{"compound": "amorphous gallium-zinc oxide (1:2 Ga:Zn)", "system": "12 O atoms (those within 4 Å of the defect) at interstitial H (charge -1; as H on metal; nearest metals Zn at 1.7 Å, Zn at 1.7 Å, Zn at 2.8 Å, Ga at 2.8 Å and Zn at 3.1 Å)", "method": "r2SCAN", "remark": "not checked against measurements; a learned potential made the glass; usually not the lowest form at this charge; without the cell's charged background, about 0.2 eV higher per unit of positive charge", "mean initial-state O 1s binding-energy shift (relative to the same atoms without the defect) [eV]": -0.12}
{"compound": "a-InGaZnO (In:Ga:Zn = 1:2:1)", "system": "O atom (bonded to 1 In and 2 Ga; 2.95 Å from the defect) at an O vacancy (charge 0; the missing O was bonded to 1 In, 1 Ga and 1 Zn; nearest metals Ga at 1.6 Å, Zn at 1.8 Å, In at 2.0 Å, Zn at 3.4 Å and Ga at 3.5 Å)", "method": "r2SCAN", "remark": "not checked against measurements; a learned potential made the glass; with the core hole its sign may differ", "initial-state O 1s binding-energy shift (relative to its element's mean in the defect-free film) [eV]": -0.11, "initial-state O 1s binding-energy shift (relative to the same atom without the defect) [eV]": -0.04}
{"compound": "reduced-density amorphous InGaZnO₄ (ρ = 4.75 g cm⁻³)", "system": "In atom (bonded to 5 O and 1 H; to 5 O without the defect; 2.21 Å from the defect) at interstitial H (charge -1; as H on metal; nearest metals Ga at 1.6 Å, In at 2.2 Å, Zn at 3.5 Å, Zn at 3.8 Å and In at 4.0 Å)", "method": "LAK on r2SCAN geometries", "remark": "such values missed their lab check, which had only other elements; a learned potential made the glass; usually not the lowest form at this charge", "quadrupole coupling C_Q of ¹¹⁵In [MHz]": 214}
{"compound": "gas-phase dissociation PMe3 → PMe2 + CH3", "method": "B2GP-PLYP-D3(BJ)//ωB97X-D3(BJ)", "remark": "not checked against measurements", "bond dissociation energy at 0 K [eV]": 3.01}
{"compound": "a-InGaZnO (In:Ga:Zn = 2:1:2)", "system": "H atom (neighbours Ga at 1.66 Å (which has 3 O), Zn at 1.68 Å (3 O); nearest O at 2.79 and 2.80 Å) at an O vacancy holding one H (charge 0; as H on metal; the missing O was bonded to 1 In, 1 Ga and 1 Zn; nearest metals Ga at 1.8 Å, Zn at 1.9 Å, In at 2.7 Å, Zn at 3.0 Å and Zn at 3.3 Å)", "method": "HSE06 on r2SCAN geometries", "remark": "not checked against measurements; a learned potential made the glass; it may ionize in a larger cell; this form is never the stable one in HSE06", "isotropic ¹H hyperfine coupling [MHz]": 21, "principal ¹H hyperfine value (smallest in size) [MHz]": 17.1, "principal ¹H hyperfine value (middle in size) [MHz]": 17.5, "principal ¹H hyperfine value (largest in size) [MHz]": 28.3}
{"compound": "α-Al2O3", "space_group": "R-3c", "system": "C on O's site next to Ga on Al's site, charge +2, C1 symmetry, local vibrational mode: the only one", "method": "HSE06 at r2SCAN's lattice", "remark": "its lab check passed, but had no case like this", "harmonic wavenumber [cm-1]": 973}
{"compound": "diamond-cubic Ge", "space_group": "Fd-3m", "system": "Pt on Ge's site, net spin 1 μB at charge -1 and 0 μB at charge -2", "method": "HISS", "remark": "the spin is unsure", "mass-weighted displacement ΔQ between the charge states (-1/-2) [amu^½ Å]": 3.51, "largest displacement of an atom between the charge states (-1/-2) [Å]": 0.15}
{"compound": "monoclinic (P21/c) ZrO2 with Ge on 12.5% of the cation sites", "system": "stress-free, one quasi-random Zr28Ge4O64 cell", "method": "PBEsol", "mean static permittivity (at fixed strain)": 20.6, "lowest principal static permittivity (at fixed strain)": 17.7, "middle principal static permittivity (at fixed strain)": 21.0, "highest principal static permittivity (at fixed strain)": 23.3}